[PBE+D3(BJ)] K6CSe (C2/m): D(E) averaged from about 0.4 eV below to about 0.4 eV above E_F = 0.638 states/eV per atom
[DFT-PBE] PtPdRu2Ni2Si3 (Amm2): D(E) averaged from about 0.4 eV below to about 0.4 eV above E_F = 0.584 states/eV per atom
[RPBE] Au2CuSn3 (P-6m2): D(E) averaged from about 0.4 eV below to about 0.4 eV above E_F = 0.329 states/eV per atom
[DFT (r2SCAN)] Si4C3Ge (Pmm2), neutral interstitial Cu (Cu_{i}), 32-site supercell: D(E) averaged from about 0.4 eV below to about 0.4 eV above E_F = 0.084 states/eV per atom